Calculated properties

Within DD-PBE0, interstitial hydrogen in amorphous indium hafnium oxide (In:Hf = 5:1) (average over sites) (remark: a learned potential made the glass; not checked against measurements; only 7 of 18 sites gave a value; in r2SCAN it would probably ionise first at some sites; a larger cell would probably lower r2SCAN's barrier at some sites) is found to have an easiest single-hop barrier for conversion of metal-bound hydrogen to hydroxyl, charge state -1 of 0.87 eV.

the fifth transition state in the aqueous cleavage of the Si-N bond of SiF3-N(SiH3)2 (a cluster model of silicon nitride) by acetic acid (3 further explicit waters, etchant at 1 mol/L, associative path; at this point: Si-N breaks and H transfer) was studied in ωB97M-V/SMD//B3LYP-D4, where its Wiberg bond order between the central Si and the leaving N equals 0.04, its IAO charge on the central Si atom equals 2.02 e and its leaving-nitrogen IAO charge equals -1.17 e.

an O vacancy with 2 N in place of 2 O beside it near the interface of Al2O3 on GaN(0001) (depth 0.8 Å in a-Al2O3 from interface 1 with the Ga face (0001) of GaN) was studied in HSE06 (remark: one site in one model; involves a charge at which two N have bonded as N2 or its anion; the defect moves or rebonds away from this site), where its integrated spin density in charge state +2 equals 0.00 Bohr magnetons.

a vacuum-separated Hf0.5Zr0.5O2 (101) slab containing 8 cation planes and constructed from the nonpolar orthorhombic structure (space group Pbcn) (orientation given in the axes of a 4.9 × 5.7 × 5.2 Å cell, Hf planes alternating with Zr planes, 3 H2O per surface, in-plane cell area 41 Å²) was studied in r2SCAN+rVV10 (remark: this method missed its lab check), where its surface energy (mean of both faces, relative to the crystal and free H2O at 0 K) equals -0.1 J/m^2.

A vacancy of O next to interstitial H in monoclinic HfO2 (space group P21/c) (on the O site with 3 Hf neighbours at a mean 2.08 Å, net spin 1 μB at charge +2 and 0 μB at charge +1, in a metastable form at charge +2) was studied in HSE06 (remark: one charge is never the lowest (negative U); the pair isn't bound at some charges; the host also self-traps holes; such energies were too low in their lab check), where its E_abs for hole photoemission to the valence band from q = +2 (vertical) equals 1.26 eV.

cubic BN (F-43m) with Sn on 1.56% of the B sites (1.3×10²¹ cm⁻³) (periodic array of neutral dopants, at the undoped r2SCAN lattice, no spin-orbit coupling) was studied in HSE06 on r2SCAN geometries (remark: not checked against measurements), where its Fermi energy referenced to the CBM (RBA, dopant-free host, same electron density) equals 0.494 eV and its DOS(EF) of the pristine host under equivalent rigid-band electron doping equals 4.2e+21 per eV per cm³.

thermal ALD of CuAl on Al/Cu-terminated η2-CuAl(001) (axes b < c < a) from Cu(dmap)2, then Al(N(CH3)2)3, then H2 (doses: 10 Pa for 2 s then 100 Pa for 10 s then 100 Pa for 10 s, with 5 s purges, dmap: 1-dimethylamino-2-propoxide) was studied in a mean-field microkinetic model on optB88-vdW//rev-vdW-DF2 (worse than guessing on published processes) (remark: this model missed its lab check; growth from the precursor alone may be false; the precursor already loosens a ligand as it lands; the model has no sink for the precursor's carbon, so any that stays limits growth; saturation is unsure, as dense layers rebuild the surface; self-limited growth, off the film's composition), where its net growth per cycle (GPC) of Al at 100 °C equals 0.070 atoms/nm² and its net growth per cycle (GPC) of Cu at 100 °C equals 3.0 atoms/nm².

Within PBEsol on HSE06 geometries, Sr on Zr's site next to a vacancy of O in monoclinic ZrO2 (space group P21/c) (charge +1, spin 1/2, on the O site with 3 Zr at a mean 2.09 Å, about C1 symmetry, nucleus: O with 4 Zr at 2.17 to 2.27 Å, 2.82 Å from the atom with the most spin) (remark: this charge is never the stable one) is found to have a ¹⁷O isotropic hyperfine coupling constant of -2.27 MHz, an axial component of the ¹⁷O hyperfine tensor, (A∥ − A_iso)/2 of -4.59 MHz, an oxygen-17 quadrupole coupling constant (QCC) of -0.91 MHz and a ∫(ρ↑ − ρ↓) dV over the atom's Voronoi cell of 0.028 electrons.

an O vacancy in amorphous In-Ga-Sn oxide (In:Ga:Sn = 4:1:1) (mean over 3 sites with 3 In + 1 Sn around the O site, Fermi level at the conduction band minimum, against ½O2) was studied in HSE06 (remark: a learned potential made the glass; not checked against measurements; some of its traps are shallow in r2SCAN, and may ionise in a larger cell), where its defect formation energy E^f[X^q] for q = 0 equals 3.30 eV.

Within r2SCAN+rVV10, the band of the O-H stretch of OH bonded to Si (one mode per cell) at the reacting site before the step Sn-O-H* + HfCl4 → Sn-O-HfCl3* + HCl (earlier: SnCl4 binds at O-H and loses Cl as HCl, then H2O replaces the grafted group's Cl with OH, releasing HCl (three times)) on hydroxylated α-cristobalite SiO2(101) (single silanols, 4.9 OH/nm²) (slab model with a cell area of 1.6 nm²) (remark: such values missed their lab check in r2SCAN+rVV10) is found to have a wave number (harmonic) of 3800 1/cm, an anharmonic frequency (Morse estimate) of 3613 1/cm and a harmonic band position after H → D exchange of 2767 1/cm.

Barium incorporated on the zinc sublattice (Ba_Zn) in sphalerite (ZnS) (dopant-favourable growth limit, (Δμ_Ba, Δμ_Zn) = (-4.76, -1.85) eV with respect to the elements) was studied in r2SCAN with HSE06 band edges (remark: not converged with the cell's size; not checked against measurements), where its formation energy at the VBM for charge state +2 equals 2.07 eV, its formation energy at the VBM for charge state +1 equals 2.14 eV, its formation energy at the VBM for charge state 0 equals 2.49 eV and its formation energy with the Fermi level at midgap equals 2.49 eV.

layered hexagonal (held flat) ZnO with Na on 8.33% of the cation sites and compensating vacancies on 4.17% of the O sites (stress-free, one quasi-random Zn44Na4O46 cell) was studied in LDA (remark: not checked against measurements), where its a lattice parameter equals 3.410 Å and its c-axis lattice constant equals 4.389 Å.

Within RPBE on r2SCAN+rVV10 geometries, a ferroelectric Pca2_1 ZrO2(001) film sandwiched between Ag(111) electrodes under short-circuit conditions (single-domain slab with 8 cation planes, fcc silver strained to fit it, atomically abrupt interfaces, polarization measured from the cubic fluorite structure) (remark: the same calculation in r2SCAN+rVV10 missed its lab check; the electrode is strained by up to 5.3%; includes any change in the interface's bonding) is found to have an n-type SBH difference between polarization states (away from minus toward the electrode) of 0.04 eV.

Within r2SCAN, an O atom (bonded to 4 In; 3.90 Å from the defect) at interstitial H (charge +1; as a hydroxyl; nearest metals In at 2.5 Å, In at 2.6 Å, Ga at 2.6 Å, In at 3.0 Å and In at 3.3 Å) in amorphous InGaO_x (In/Ga = 2/1) (remark: not checked against measurements; a learned potential made the glass; without the cell's charged background, about 0.2 eV higher per unit of positive charge; with the core hole its sign may differ) is found to have an initial-state ΔBE(O 1s) vs. the O mean in the defect-free film of 0.74 eV and an O 1s binding energy shift in the initial-state approximation, relative to the same atom without the defect of 0.05 eV.

Within RPBE//rev-vdW-DF2, CH3OH(ads) on CO-precovered Ir(111) with a CO areal density of 3.9 × 10^14 cm⁻² (periodic surface cell of 1.03 square nanometres) (remark: the same calculation in rev-vdW-DF2 missed its lab check on clean surfaces) is found to have an adsorption energy (negative values indicate binding) of 0.24 eV and a change in adsorption energy relative to the clean surface (positive = weaker binding) of 0.28 eV.

A Ga atom (bonded to 2 O at 1.83 to 1.85 Å and 2 N at 1.87 to 1.99 Å; bonded to the added N; 1.0 Å into the amorphous InGa3Zn2O8 from the interface) at an O vacancy with 2 N in place of 2 O beside it (charge 0; 0.2 Å into the amorphous InGa3Zn2O8 from the interface) in a stack of amorphous HfO2 on amorphous InGa3Zn2O8 was studied in PBEsol ΔSCF on HSE06 geometries (remark: atoms' shifts narrowly missed their lab check; one small model of the interface; includes a wider rearrangement of the stack; atoms move off their sites), where its XPS binding-energy shift of Ga 2p from the same atom's defect-free value equals -0.36 eV, its initial-state component of the Ga 2p CLS vs. the same atom in the defect-free cell equals 0.04 eV and its final-state contribution to the Ga 2p core-level shift relative to the same atom without the defect equals -0.40 eV.

Ni3Si (space group Pm-3m) (L12 structure, in shear on (111) along [11-2], other stresses relaxed) was studied in RPBE (remark: past the first instability in r2SCAN), where its true shear stress at a shear strain of 21% equals 6.61 GPa.

Within r2SCAN+rVV10 with HSE06 band edges, fluorine incorporated on the arsenic sublattice (F_As) in Al2 As1 Sb1 (space group P-4m2, no. 115) (ordered alloy, at the chemical-potential limit that minimizes the defect formation energy, μ_F = -5.22 eV and μ_As = -1.22 eV referenced to the elements) (remark: not checked against measurements) is found to have a formation energy at the VBM for charge state +2 of 1.79 eV, a formation energy at the VBM for charge state +1 of 2.32 eV, a formation energy at the VBM for charge state 0 of 2.50 eV and a formation energy with the Fermi level at midgap of 2.50 eV.

SiC (polytype 4H, P63mc) with 7.6×10²⁰ cm⁻³ of Cd impurities at 1.56% occupancy of the C sublattice (charge-neutral periodic doping, hexagonal site bonded to 4 silicon atoms, cell fixed to the undoped r2SCAN lattice, dopant site symmetry 3m, no spin-orbit interaction) was studied in TASK on r2SCAN geometries (remark: not checked against measurements), where its calculated second-lowest minority-spin impurity band in the forbidden gap, mean energy relative to the valence band edge equals 2.74 eV, its calculated second-lowest minority-spin in-gap impurity band bottom relative to the VBM equals 2.47 eV, its calculated maximum energy of the second-lowest minority-spin in-gap impurity band above the VBM equals 2.97 eV, its filling of the second-lowest minority-spin impurity band in the gap equals 0.0 %, its share of the second-lowest minority-spin impurity band in the gap residing on Cd equals 30 % and its contribution of the neighbors of Cd to the second-lowest minority-spin impurity band in the gap equals 28 %.

Within RPBE+D4, interstitial O at the coincidence interface of Pnma NiSi(010) with two sheets of graphene (1 solute per 1.13 nm², 4:21 surface-cell coincidence, twist 12.6°, graphene strain 2.4% and 1%) (remark: not checked against measurements; an idealized interface, with no sites tried inside the graphene) is found to have a segregation energy from its most stable form, which pushes one Ni off its site into an interstice, in bulk NiSi (negative if bound) (most stable site) of -3.72 eV.

Within LDA on r2SCAN+rVV10 geometries, the TiB2/o-ZrO2/TiB2 stack in short circuit ((001)-oriented Pca2_1 film, Ti-terminated (0001) electrodes) (tFE = 8 cation layers, TiB2 (AlB2 type) strained to the FE, abrupt interfaces, single domain, P referenced to Fm-3m fluorite) (remark: not checked against measurements; the film became distorted at an interface) is found to have a through-thickness electric field in the film (positive along P, negative against it) of -1.8 MV/cm.

Adsorbed atomic Si on the (100) surface of Cu (space group Fm-3m) (unreconstructed, with the step along [011], on the vicinal (9 -1 1) surface with terraces 11.4 Å wide, one Si per 7.6 Å of step, with Si at the step, bonded to 2 Cu of the step's foot, 2 Cu of the terrace and 1 Cu of the step's edge) was studied in r2SCAN+rVV10 on rescaled PBEsol geometries (remark: not checked against measurements), where its relative energy ΔE with respect to the most favorable terrace site equals -0.36 eV.

Within r2SCAN, S on N's site next to a vacancy of Ga in wurtzite GaN (space group P63mc) (charge -1, C1 but nearly Cs symmetry, local vibrational mode: the 3rd highest of 4, in a phonon gap) (remark: its lab check passed, but had no case like this) is found to have a harmonic frequency shift Δω for ³⁴S relative to ³²S at the defect's sulfur site of -6.8 1/cm.

the reaction Ta(NH3)Cp2* → TaCp2* + NH3* on N-terminated ε-TaN(10-11) was studied in harmonic transition-state theory on r2SCAN+rVV10//rev-vdW-DF2 (remark: the same calculation in rev-vdW-DF2 missed its lab check on barriers), where its log10 kf(200 °C) in s⁻¹ equals 5.4, its log10 kf(300 °C) in s⁻¹ equals 7.0, its log10 kf(400 °C) in s⁻¹ equals 8.1 and its log10 of the site-normalized backward rate constant in s⁻¹ at unit coverages, 300 °C equals -2.6.

The silicon-germanium pair (Si_In–Ge_In) in c-In2O3 (charge +2, C1 symmetry, local vibrational mode: the 3rd highest of 5 found about its light atoms) was studied in RPBE at r2SCAN's lattice (remark: its lab check passed, but had no case like this), where its wave number within the harmonic approximation equals 711 1/cm.

a vacant O site near the interface of orthorhombic-phase HfO2(100) on amorphous SiO2 (2.1 Å from interface 2 in a-SiO2, coordinated by 2 Si) was studied in TASK (remark: one site in one model; a metastable level in HSE06; not converged with the cell's size; the same calculation in HSE06 missed its lab check), where its Fermi energy, from the orthorhombic HfO2 VBM, at which charge states +2 and +1 are equally stable equals 1.95 eV.

The yttrium-yttrium pair (Y_Al–Y_Al) in α-Al2O3 (space group R-3c, no. 167) (charge +1, spin 1/2, about C1 symmetry, nucleus: Al with 6 O at 1.82 to 2.01 Å, 2.01 Å from the atom with the most spin) was studied in r2SCAN on HSE06 geometries (remark: the isotropic part lacks core polarization), where its isotropic ²⁷Al HFCC equals -11.9 MHz and its ²⁷Al dipolar hyperfine coupling b (A∥ = a_iso + 2b) equals 1.60 MHz.

Within rev-vdW-DF2, splitting of chemisorbed AlFI into adsorbed AlI and a fluorine adatom on Al-terminated Ni2Al3(10-11) (remark: this method puts whole depositions too far uphill) is found to have a reaction energy with each species adsorbed separately of -0.28 eV.

An O atom (neighbours In at 2.06 Å (which has 5 O), In at 2.08 Å (5 O), In at 2.09 Å (4 O); 2.54 Å from the defect) at an O vacancy with one H 3.3 Å away (charge -1; as H on metal; the missing O was bonded to 3 In and 1 Zn; the metals nearest to the vacant site are In at 1.8 Å, In at 1.9 Å, In at 2.0 Å, In at 3.4 Å and In at 3.5 Å) in amorphous InZnO_x (In/Zn = 2/1) was studied in HSE06 on r2SCAN geometries (remark: such values missed their lab check; a learned potential made the glass; metals trap two of the electrons, and in HSE06 such forms are almost never as stable as charge +1), where its ¹⁷O quadrupolar coupling constant C_Q equals 5.59 MHz and its ηQ equals 0.16.

Within r2SCAN, an In atom (bonded to 5 O; to 6 O without the defect; 3.86 Å from the defect) at interstitial H (charge -1; as a hydroxyl; nearest metals Zn at 2.4 Å, Zn at 2.5 Å, In at 2.9 Å, Zn at 3.0 Å and In at 3.1 Å) in amorphous InZnO_x (In/Zn = 1/2) (remark: not checked against measurements; a learned potential made the glass; it may ionize in a larger cell; metals trap two of the electrons, and in HSE06 such forms are almost never as stable as charge +1; includes a lasting rearrangement of the glass; without the cell's charged background, about 0.2 eV higher per unit of positive charge; with the core hole its sign may differ) is found to have an initial-state ΔBE(In 1s) vs. the In mean in the defect-free film of -0.26 eV and an In 1s binding energy shift in the initial-state approximation, relative to the same atom without the defect of -0.13 eV.

The oxygen-oxygen pair (O_i–O_i) in beta-Si3N4 (space group P6_3/m, no. 176) (total spin moment of 0 μB in the 0 charge state and 1 μB in the -1 charge state, with a metastable structure in the 0 charge state) was studied in DD-r2SCAN (remark: such values missed their lab check), where its spectral width of the emission at T = 0 K (e⁻ capture, initial q = 0) equals 0.61 eV and its luminescence band width at 0 K for capture of a hole by the defect with charge -1 equals 0.61 eV.

Within LAK on r2SCAN geometries, an O atom (bonded to 1 In, 2 Ga and 1 Zn; 3.37 Å from the defect) at an O vacancy (charge +2; the missing O was bonded to 3 In and 1 Ga; nearest metals In at 2.4 Å, In at 2.5 Å, In at 2.5 Å, Ga at 2.5 Å and Ga at 3.2 Å) in amorphous indium gallium zinc oxide with an atomic ratio of In:Ga:Zn = 1:4:1 (remark: such values missed their lab check; a learned potential made the glass; includes a lasting rearrangement of the glass) is found to have a ¹⁷O quadrupolar coupling constant C_Q of 4.04 MHz.